Calculations on Hg substituting for Zn (site 2 of 2) in BaPdZn2 (R3m) (1 in 16) with AM05 yield a density of states N(E) averaged over approximately E<sub>F</sub> ± 0.4 eV of 0.540 states/eV per atom.
With PET-OMat-S (machine-learned potential), we obtain for Co<sub>2</sub>Pd<sub>5</sub>AuNi<sub>6</sub> (C2, monoclinic) a speed of sound (shear waves, polycrystal) of 2.416 km/s and an elastic Debye temperature θ<sub>D</sub> of 342.7 K.
Calculations on CaGa<sub>2</sub>SnO<sub>6</sub> (R-3, rhombohedral) with DFT (r2SCAN) yield a frequency of the highest optical mode at Γ in the computed cell of 615.6 1/cm.
With DFT (LDA), we obtain for gallium-site thallium in ZrAuGaSn (Pmmm, orthorhombic) (substitution level 1/8) (remark: doubtful: it includes the strain energy of another functional's geometry) a ΔE<sub>sub</sub> of 0.94 eV.
With DFT (LDA), we obtain for a two-dimensional structure of W<sub>5</sub>S<sub>7</sub>Se<sub>3</sub> (Cm, monoclinic) (2 monolayers) (remark: doubtful) an E<sub>vac</sub> − E<sub>VBM</sub> of 5.41 eV.
With DFT-PBEsol, we obtain for Fr<sub>2</sub>NaLi<sub>3</sub>P<sub>2</sub> (Pm, monoclinic) a mean bond length at the Na site for 6-fold coordination of 2.773 Å and a mean bond length at the Li site for 6-fold coordination of 2.634 Å.
Calculations on the (010) B<sub>4</sub>PAs<sub>2</sub>Sb surface (Cm, monoclinic) (8.5 Å thick) with PBEsol+D3(BJ) yield an electron affinity of 4.87 eV.
With hybrid DFT (HSE06), we obtain for Au<sub>7</sub>Ag<sub>5</sub> (C2/m, monoclinic) a computed band-gap energy of 0.00 eV.
Calculations on Pd<sub>3</sub>TlH (Pm-3m, cubic) with DFT (r2SCAN) (remark: doubtful: the average over energy may be far from the value at the Fermi level itself, and can even change the other way) yield a density of states N(E) averaged over approximately E<sub>F</sub> ± 0.4 eV of 0.123 states/eV per atom.
With r²SCAN+SOC, we obtain for a neutral vacancy on the tin sublattice in SrAg<sub>6</sub>Sn<sub>2</sub> (P4/mmm, tetragonal) (36-atom supercell) a density of states N(E) averaged over approximately E<sub>F</sub> ± 0.4 eV of 0.327 states/eV per atom.
Calculations on niobium-site germanium in ferroelectric LiNbO<sub>3</sub> (R3c, rhombohedral) (substitution level 1/8) with hybrid DFT (HSE06) (remark: doubtful: it includes the strain energy of another functional's geometry) yield a ΔE<sub>sub</sub> of 7.27 eV.
Calculations on Ni substituting for Pd in PdCu7 (Fm-3m) (1 in 4) with DFT-PBEsol yield a ΔE<sub>sub</sub> of 0.33 eV.